Calculated properties

Si2GeO6 (space group C222, #21) by WC (remark: doubtful: it includes the strain energy of another functional's geometry) -> energy of mixing from SiO2 and GeO2 in the P6222 structure 3.384 meV/atom